1. vacuum-separated HfO2 (110) slab containing 4 cation planes and constructed from the nonpolar orthorhombic structure (space group Pbcn), indexed on a 4.9 × 5.7 × 5.2 Å cell, with 2 H2O taken up on each face per 39 Å² cell: r2SCAN+rVV10 (remark: this method missed its lab check) surface energy (mean of both faces, relative to the crystal and free H2O at 0 K) 0.07 J/m², energy change from the bare film (per H2O taken up, negative if favorable) -2.133 eV
2. amorphous SiO2 with 4.1 OH/nm², reaction O-H* + MoO2Cl2 → O-MoO2Cl* + HCl at a full inhibitor layer of bis(dimethylamino)dimethylsilane (bound by SiMe2(NMe2)2 + H* → SiC4H12N* + C2H7N; 2.1 per nm²), 1.45 nm² cell, gas at 10 Pa: transition-state theory on rev-vdW-DF2//r2SCAN+rVV10 (remark: not checked against measurements; one patch of a glass that a learned potential made; the slab has a lower form; with estimated vibrations) Arrhenius activation energy of the reaction from the adsorbed state (400 °C) 0.94 eV, log10 of the rate constant of the reaction from the adsorbed state in s⁻¹ (400 °C) 6.2, log10 of the reverse rate constant in s⁻¹ (400 °C) 11.1, log10 of the reaction probability per collision (400 °C) -6.1
3. 4-atom Cu cluster on β-Si3N4(0001) with 6.0 Si-H and 6.0 NH per nm², unreacted with the surface: rev-vdW-DF2 (remark: the same calculation in r2SCAN+rVV10 missed its lab check; rests on an intact structure that is metastable against reacting with the surface; the flat form isn't level) energy of the heaped or upright form less the flat-lying form 0.02 eV
4. Cr-doped polar orthorhombic HfO2 (Pca2₁) with Cr on 18.8% of cation sites and charge-compensating vacancies on 4.69% of O sites, stress-free, one quasi-random Hf26Cr6O61 cell: HSE06 hybrid DFT mean static permittivity (at fixed strain) 20.9, static permittivity along the long axis a (at fixed strain) 18.6, static permittivity along b (at fixed strain) 20.7, static permittivity along the polar axis c (at fixed strain) 23.3
5. Ru(CH2CHCHCH2)(CO)3(a) → Ru(CH2CHCHCH)(CO)3(a) + H(a) on the Ru(0001) facet: harmonic transition-state theory on optB88-vdW//rev-vdW-DF2 (remark: the same calculation in rev-vdW-DF2 missed its lab check on barriers) log10 of the forward rate constant in s⁻¹ (200 °C) 10.7, log10 of the forward rate constant in s⁻¹ (300 °C) 11.1, log10 of the forward rate constant in s⁻¹ (400 °C) 11.4, log10 of the backward rate constant in s⁻¹ (300 °C, per site at unit coverages) 7.7, log10 of the reaction probability per collision from the gas (300 °C) 0.0
6. amorphous mixed oxide of indium, gallium and zinc in the atomic proportions 1:4:1, O atom (bonded to 1 In, 1 Ga and 2 Zn at 1.87 to 2.17 Å), defect-free, quenched sample 2: r2SCAN meta-GGA (remark: such values missed their lab check; a learned potential made the glass) quadrupole coupling C_Q of ¹⁷O -3.53 MHz, field-gradient asymmetry η 0.20
7. gaseous PdH2⁻, doublet, anion of: palladium dihydride: ωB97X-D3(BJ) Pd-H distance (center to ligand) 1.705 Å, H-Pd-H angle 180 degrees
8. low-density amorphous InGaZnO4 (4.75 g/cm³), Ga atom (bonded to 4 O; 3.00 Å from the defect) at an O vacancy (charge +2; the missing O was bonded to 1 In, 1 Ga and 1 Zn; nearest metals In at 2.4 Å, Zn at 2.5 Å, Ga at 3.0 Å, Ga at 3.4 Å and Zn at 3.8 Å): r2SCAN meta-GGA (remark: not checked against measurements; a learned potential made the glass; includes a lasting rearrangement of the glass; without the cell's charged background, about 0.2 eV higher per unit of positive charge; with the core hole its sign may differ) initial-state Ga 1s binding-energy shift (relative to its element's mean in the defect-free film) -0.18 eV, initial-state Ga 1s binding-energy shift (relative to the same atom without the defect) -0.34 eV
9. ZnO (P63mc) with Ga on 6.25% of the Zn sites (2.6×10²¹ cm⁻³), periodic array of neutral dopants, at the undoped r2SCAN lattice, no spin-orbit coupling: LAK on r2SCAN geometries (remark: not checked against measurements) calculated band gap of the undoped host 1.464 eV
10. Rh(CO)* dissociation into Rh* and CO* on O-precovered Rh(111) (7.9 O/nm²), 1.01 nm² cell: harmonic transition-state theory on rev-vdW-DF2 (remark: this method missed its lab check on clean surfaces' barriers; the layer rearranges into a higher form than its reference, and a lower one may exist; the search may have missed a lower arrangement of the layer) log10 of the forward rate constant in s⁻¹ (200 °C) 5.2, log10 of the forward rate constant in s⁻¹ (300 °C) 6.5, log10 of the forward rate constant in s⁻¹ (400 °C) 7.5, log10 of the backward rate constant in s⁻¹ (300 °C, per site at unit coverages) 6.0
11. amorphous InGaO_x (In/Ga = 1/5), Ga atom (bonded to 5 O at 1.89 to 2.14 Å), defect-free, quenched sample 2: r2SCAN meta-GGA (remark: such values missed their lab check; a learned potential made the glass) quadrupole coupling C_Q of ⁷¹Ga -20.4 MHz, field-gradient asymmetry η 0.42
12. splitting of Al(CH3)Br* into co-products AlBr* and CH3* on the (110) face of molybdenum: r2SCAN+rVV10//rev-vdW-DF2 (remark: the same calculation in rev-vdW-DF2 missed its lab check; a bond is so stretched that an adsorbate may be little more than its pieces; the barrier may be far too high, as the path may not begin at the reactant's lowest pose; no saddle, as the path falls straight to the products) energy of the proposed path's top above the adsorbed reactant 0.77 eV
13. reaction Co(iPr-amd)2* + H* → Co(iPr-amd)* + HiPr-amd* on Si-terminated CoSi2(111), HiPr-amd: N,N'-diisopropylacetamidine, iPr-amd: N,N'-diisopropylacetamidinate: harmonic transition-state theory on rev-vdW-DF2 (remark: this method missed its lab check on barriers; the path may rise further; the barrier may be far too high, as the path may not begin at the reactant's lowest pose; only an estimate, as no saddle converged) log10 of the forward rate constant in s⁻¹ (200 °C, per site at unit coverages) 0.3, log10 of the forward rate constant in s⁻¹ (300 °C, per site at unit coverages) 2.8, log10 of the forward rate constant in s⁻¹ (400 °C, per site at unit coverages) 4.5, log10 of the backward rate constant in s⁻¹ (300 °C, per site at unit coverages) -19.1
14. gas-phase reaction BH2N(C(CH3)(NCH3))(CH3) → CH3NC(CH3)NCH2 + BH3: transition-state theory on CCSD(T)//PBE0-D3(BJ) with Lindemann falloff (remark: the same calculation in ωB97M-V missed its lab check on main-group rates; the saddle lies below the separated products) log10 of an upper bound on the rate constant in s⁻¹ (300 °C, in 100 Pa of N2) -5.2
15. surface-hydroxylated (0001) α-Al2O3 (areal density of bridging OH = 15.3 nm⁻²), O atom (in AlHO; bonded to H and Al) of the adsorbed product of the step (O)2AlMe* + H2O → (O)2Al(OH)* + CH4 (earlier: AlMe3 monomer binds at O-H and loses Me as CH4, then the grafted group loses Me as CH4 to another O-H), coverage 0.73 per nm²: r2SCAN on r2SCAN+rVV10 geometries (remark: the product may have lower forms) Bader charge of O (ground state) -1.45 e, Bader charge of O (with the core hole, counting its charge) -0.80 e, adsorbate's gain of Bader electrons with the core hole (which overstates the charge transfer) 0.14
16. 4H-SiC, substitutional In on the C site, 4H polytype, hexagonal (h) C site, charge +1, 2 unpaired electrons, no free-carrier scattering, averaged over directions: r2SCAN + T-matrix and Boltzmann transport (remark: this method missed its lab check on dopants that give free carriers; the defect's scattering is probably a little low; leaves out scattering by the defect's spin or reorientation) threshold defect concentration (lowering the lattice thermal conductivity at 300 K by 10%) 1.5e+18 cm⁻³, threshold defect concentration (lowering the lattice thermal conductivity at 300 K by 50%) 2.5e+19 cm⁻³